Calculated properties

- Y3Pd4In7 (#12): r2SCAN meta-GGA Y 4d orbital occupancy per atom 1.9, centre of gravity of the occupied Y 4d states with respect to the Fermi energy -2.19 eV, Pd 4d orbital occupancy per atom 9.3, centre of gravity of the occupied Pd 4d states with respect to the Fermi energy -3.31 eV, In 5s orbital occupancy per atom 1.1, centre of gravity of the occupied In 5s states with respect to the Fermi energy -5.96 eV
- 2H-gallium antimonide: r2SCAN+rVV10 Ga 4s orbital occupancy per atom 1.1, occupied Ga 4s band centre relative to the VBM -7.17 eV, Ga 4p orbital occupancy per atom 2.0, Sb 5s orbital occupancy per atom 1.4, occupied Sb 5s band centre relative to the VBM -9.83 eV, Sb 5p orbital occupancy per atom 3.4
- Y4ZnSb (F-43m): r2SCAN meta-GGA Y 4d orbital occupancy per atom 2.2, centre of gravity of the occupied Y 4d states with respect to the Fermi energy -1.46 eV, Zn 3d orbital occupancy per atom 9.9, centre of gravity of the occupied Zn 3d states with respect to the Fermi energy -7.06 eV, Sb 5s orbital occupancy per atom 1.5, centre of gravity of the occupied Sb 5s states with respect to the Fermi energy -9.85 eV
- X1-holmium monosilicate: r2SCAN meta-GGA Ho 5d orbital occupancy per atom 1.2, occupied Ho 5d band centre relative to the VBM -2.67 eV, Si 3p orbital occupancy per atom 0.9, occupied Si 3p band centre relative to the VBM -3.93 eV, O 2p orbital occupancy per atom 5.0, occupied O 2p band centre relative to the VBM -2.19 eV
- Ti3Nb2Sn (#65): r2SCAN meta-GGA Sn 5p orbital occupancy per atom 3.1, centre of gravity of the occupied Sn 5p states with respect to the Fermi energy -2.95 eV
- KMnAsCl6 (#149): r2SCAN+U+rVV10 As 4p orbital occupancy per atom 2.2, Cl 3p orbital occupancy per atom 5.5, occupied Cl 3p band centre relative to the VBM -2.13 eV
- TlLaSnCl6 (P-31c): r2SCAN+rVV10 Sn 5s orbital occupancy per atom 2.0, occupied Sn 5s band centre relative to the VBM -4.42 eV, Sn 5p orbital occupancy per atom 1.3, Cl 3p orbital occupancy per atom 5.4, occupied Cl 3p band centre relative to the VBM -2.56 eV
- Cu4AgSn (F-43m): r2SCAN meta-GGA Sn 5p orbital occupancy per atom 3.2, centre of gravity of the occupied Sn 5p states with respect to the Fermi energy -3.80 eV
- Na3CeSb2S6 (#12): r2SCAN meta-GGA S 3p orbital occupancy per atom 4.8, occupied S 3p band centre relative to the VBM -3.42 eV
- C2H8ONI (#2): r2SCAN+rVV10 C 2p orbital occupancy per atom 2.8, occupied C 2p band centre relative to the VBM -6.00 eV, H 1s orbital occupancy per atom 0.6, occupied H 1s band centre relative to the VBM -6.67 eV, O 2p orbital occupancy per atom 4.8, occupied O 2p band centre relative to the VBM -4.49 eV
- RuRh2Ga4 (#139): r2SCAN meta-GGA Ga 4p orbital occupancy per atom 2.0, centre of gravity of the occupied Ga 4p states with respect to the Fermi energy -4.42 eV
- CoTi4(PO4)6 (#148): r2SCAN+U O 2p orbital occupancy per atom 5.0, occupied O 2p band centre relative to the VBM -3.05 eV
- La3AsTe6 (#36): r2SCAN+rVV10 La 5d orbital occupancy per atom 1.9, occupied La 5d band centre relative to the VBM -2.51 eV, La 4f orbital occupancy per atom 0.2, occupied La 4f band centre relative to the VBM -1.11 eV, As 4s orbital occupancy per atom 1.9, occupied As 4s band centre relative to the VBM -10.73 eV
- CaPtGeO6 (#163): r2SCAN meta-GGA O 2p orbital occupancy per atom 4.9, occupied O 2p band centre relative to the VBM -2.96 eV
- YCu2Sb2O4S2 (#139): r2SCAN+rVV10 Sb 5p orbital occupancy per atom 1.5, centre of gravity of the occupied Sb 5p states with respect to the Fermi energy -5.20 eV, O 2p orbital occupancy per atom 5.0, centre of gravity of the occupied O 2p states with respect to the Fermi energy -4.62 eV, S 3p orbital occupancy per atom 4.9, centre of gravity of the occupied S 3p states with respect to the Fermi energy -3.55 eV
- Fe2Pd9In (#123): r2SCAN meta-GGA Fe 3d orbital occupancy per atom 6.3, centre of gravity of the occupied Fe 3d states with respect to the Fermi energy -4.04 eV, Pd 4d orbital occupancy per atom 9.3, centre of gravity of the occupied Pd 4d states with respect to the Fermi energy -2.82 eV, In 5s orbital occupancy per atom 1.1, centre of gravity of the occupied In 5s states with respect to the Fermi energy -6.00 eV
- Li8Pr7Ge10 (Cmmm): r2SCAN meta-GGA Pr 5d orbital occupancy per atom 2.2, centre of gravity of the occupied Pr 5d states with respect to the Fermi energy -1.93 eV, Ge 4s orbital occupancy per atom 1.4, centre of gravity of the occupied Ge 4s states with respect to the Fermi energy -8.05 eV, Ge 4p orbital occupancy per atom 3.2, centre of gravity of the occupied Ge 4p states with respect to the Fermi energy -1.91 eV
- Rb2AcUS4 (#10): r2SCAN+rVV10 U 5f orbital occupancy per atom 3.2, occupied U 5f band centre relative to the VBM -0.37 eV, S 3p orbital occupancy per atom 4.8, occupied S 3p band centre relative to the VBM -3.61 eV
- Pt2ZrIn (#225): r2SCAN meta-GGA Pt 5d orbital occupancy per atom 9.0, centre of gravity of the occupied Pt 5d states with respect to the Fermi energy -3.64 eV, Zr 4d orbital occupancy per atom 2.9, centre of gravity of the occupied Zr 4d states with respect to the Fermi energy -3.32 eV, In 5s orbital occupancy per atom 1.2, centre of gravity of the occupied In 5s states with respect to the Fermi energy -6.82 eV
- TiV2Ga (Cmcm): r2SCAN meta-GGA Ga 4p orbital occupancy per atom 2.7, centre of gravity of the occupied Ga 4p states with respect to the Fermi energy -2.40 eV
- C16H14Cl2O3 (#4): r2SCAN+rVV10 C 2p orbital occupancy per atom 2.7, occupied C 2p band centre relative to the VBM -5.22 eV, H 1s orbital occupancy per atom 0.6, occupied H 1s band centre relative to the VBM -5.71 eV, O 2p orbital occupancy per atom 4.4, occupied O 2p band centre relative to the VBM -4.96 eV
- La2GaAl2Si (#187): r2SCAN meta-GGA La 5d orbital occupancy per atom 2.2, centre of gravity of the occupied La 5d states with respect to the Fermi energy -1.70 eV, La 4f orbital occupancy per atom 0.1, centre of gravity of the occupied La 4f states with respect to the Fermi energy -1.56 eV, Ga 4s orbital occupancy per atom 1.0, centre of gravity of the occupied Ga 4s states with respect to the Fermi energy -6.70 eV
- HfPdIn5 (#123): r2SCAN meta-GGA In 5p orbital occupancy per atom 2.0, centre of gravity of the occupied In 5p states with respect to the Fermi energy -3.94 eV
- Y3FePt12 (#123): r2SCAN meta-GGA Y 4d orbital occupancy per atom 2.2, centre of gravity of the occupied Y 4d states with respect to the Fermi energy -3.39 eV, Fe 3d orbital occupancy per atom 6.3, centre of gravity of the occupied Fe 3d states with respect to the Fermi energy -4.26 eV, Pt 5d orbital occupancy per atom 9.0, centre of gravity of the occupied Pt 5d states with respect to the Fermi energy -3.16 eV
- Sc3Co2Ga7 (#10): r2SCAN meta-GGA Sc 3d orbital occupancy per atom 1.8, centre of gravity of the occupied Sc 3d states with respect to the Fermi energy -1.84 eV, Co 3d orbital occupancy per atom 8.0, centre of gravity of the occupied Co 3d states with respect to the Fermi energy -1.65 eV, Ga 4s orbital occupancy per atom 1.1, centre of gravity of the occupied Ga 4s states with respect to the Fermi energy -6.55 eV
- La2Ir3GaGe4 (#115): r2SCAN meta-GGA Ga 4s orbital occupancy per atom 1.1, centre of gravity of the occupied Ga 4s states with respect to the Fermi energy -7.05 eV, Ga 4p orbital occupancy per atom 2.1, centre of gravity of the occupied Ga 4p states with respect to the Fermi energy -4.40 eV, Ge 4s orbital occupancy per atom 1.3, centre of gravity of the occupied Ge 4s states with respect to the Fermi energy -9.19 eV
- Nd2Mn3Sb4S12 (#2): r2SCAN meta-GGA S 3p orbital occupancy per atom 4.8, occupied S 3p band centre relative to the VBM -3.03 eV
- CeSF (P4/nmm): r2SCAN meta-GGA Ce 5d orbital occupancy per atom 1.2, occupied Ce 5d band centre relative to the VBM -4.26 eV, Ce 4f orbital occupancy per atom 1.2, occupied Ce 4f band centre relative to the VBM -0.43 eV, S 3p orbital occupancy per atom 4.6, occupied S 3p band centre relative to the VBM -2.99 eV
- Mg3MoPd12 (#123): r2SCAN meta-GGA Mo 4d orbital occupancy per atom 5.0, centre of gravity of the occupied Mo 4d states with respect to the Fermi energy -3.14 eV, Pd 4d orbital occupancy per atom 9.4, centre of gravity of the occupied Pd 4d states with respect to the Fermi energy -2.76 eV
- C17H14CoN2O4 (#2): r2SCAN+rVV10 N 2p orbital occupancy per atom 3.6, occupied N 2p band centre relative to the VBM -5.48 eV, H 1s orbital occupancy per atom 0.7, occupied H 1s band centre relative to the VBM -6.18 eV, Co 3d orbital occupancy per atom 7.2, occupied Co 3d band centre relative to the VBM -1.89 eV
- GdTl (P4/mmm): r2SCAN meta-GGA Gd 5d orbital occupancy per atom 2.1, centre of gravity of the occupied Gd 5d states with respect to the Fermi energy -1.79 eV, Gd 4f orbital occupancy per atom 7.0, centre of gravity of the occupied Gd 4f states with respect to the Fermi energy -5.66 eV, Tl 6s orbital occupancy per atom 1.3, centre of gravity of the occupied Tl 6s states with respect to the Fermi energy -6.68 eV
- KCuZrTe3 (P21/m): r2SCAN+rVV10 Te 5s orbital occupancy per atom 1.8, occupied Te 5s band centre relative to the VBM -11.31 eV, Te 5p orbital occupancy per atom 4.7, occupied Te 5p band centre relative to the VBM -2.86 eV